Formula; Space group; System; Functional; Remark; Result
orthorhombic TaSi₂C₃(1 1 0); Cmc2₁, no. 36; slab thickness = 9.8 Å; hybrid DFT (HSE06); -; density of states N(E) averaged over approximately EF ± 0.2 eV 0.283 states/eV per atom
orthorhombic CoCrAs₂(0 1 0); Pmn2₁, no. 31; slab thickness = 10.7 Å; DFT-PBEsol; -; "density of states N(E) averaged over approximately EF ± 0.2 eV 0.589 states/eV per atom; spin polarization near EF 17.80 %; highest spin magnetic moment among all atomic sites 2.923 μ_B"
trigonal Ti₂Rh₃Cu(101̄0); P3̄m1, no. 164; slab thickness = 7.4 Å; DFT (r2SCAN); -; density of states N(E) averaged over approximately EF ± 0.2 eV 0.735 states/eV per atom
orthorhombic SrCuS₂(0 0 1); Cmcm, no. 63; slab thickness = 6.8 Å; DFT (r2SCAN); -; density of states N(E) averaged over approximately EF ± 0.2 eV 0.861 states/eV per atom
tetragonal Sc₃Co₂Pd(1 1 0); P4/mmm, no. 123; slab thickness = 6.7 Å; r2SCAN+rVV10; doubtful; density of states N(E) averaged over approximately EF ± 0.2 eV 0.604 states/eV per atom
monoclinic NbWGe₂Si₂(1 0 0); C2/m, no. 12; slab thickness = 12.2 Å; DFT-PBEsol; -; density of states N(E) averaged over approximately EF ± 0.2 eV 0.570 states/eV per atom
Ag; Fm-3m; (311) surface, 8.6 Å film; hybrid DFT (HSE06); -; density of states N(E) averaged over approximately EF ± 0.2 eV 0.254 states/eV per atom
CoSe; R-3m; sheet, 1 layer; hybrid DFT (HSE06); -; density of states N(E) averaged over approximately EF ± 0.2 eV 0.495 states/eV per atom
orthorhombic NbGeTe₄; Cmc2₁, no. 36; two-dimensional (2D) nanosheet, 1-layer; HSE12s; -; density of states N(E) averaged over approximately EF ± 0.2 eV 0.364 states/eV per atom
cubic Bi₅Se₈(0 0 1); F4̄3m, no. 216; slab thickness = 6.0 Å; DFT-PBEsol; -; density of states N(E) averaged over approximately EF ± 0.2 eV 0.420 states/eV per atom
tetragonal Ti₈Si(1 0 0); I4/mmm, no. 139; slab thickness = 12.9 Å; DFT (r2SCAN); -; density of states N(E) averaged over approximately EF ± 0.2 eV 1.105 states/eV per atom
dinickel silicide; -; thin (100)-oriented layer, thickness ≈ 8 Å, Co substituted for the outermost Ni; DFT (LDA); -; "density of states N(E) averaged over approximately EF ± 0.2 eV 0.584 states/eV per atom; spin polarization near EF -10.01 %; highest spin magnetic moment among all atomic sites 0.271 μ_B"
monoclinic Fe₂Pt₂Ni₃(1 0 0); C2/m, no. 12; slab thickness = 8.1 Å; BEEF-vdW; -; "density of states N(E) averaged over approximately EF ± 0.2 eV 1.014 states/eV per atom; spin polarization near EF -62.47 %; highest spin magnetic moment among all atomic sites 3.028 μ_B"
tetragonal MoRu₃Al₂(1 0 1); P4/mmm, no. 123; slab thickness = 8.5 Å; HISS; -; density of states N(E) averaged over approximately EF ± 0.2 eV 0.467 states/eV per atom
GaGe2Bi; I-42d; -; HSEsol; -; density of states N(E) averaged over approximately EF ± 0.2 eV 0.041 states/eV per atom
monoclinic Zr₂TaSe₆; C2/m, no. 12; two-dimensional (2D) nanosheet, 2 monolayers; mBEEF; -; density of states N(E) averaged over approximately EF ± 0.2 eV 0.331 states/eV per atom